DFT results

We ran r2SCAN + SOC on Tl3ThF7 [Cm] and found that its energy separation of the spin-split valence bands is 0.00 meV, its valence-band spin-splitting strength αv is 0.05 eV Å and its spin splitting ΔCB is 29 meV.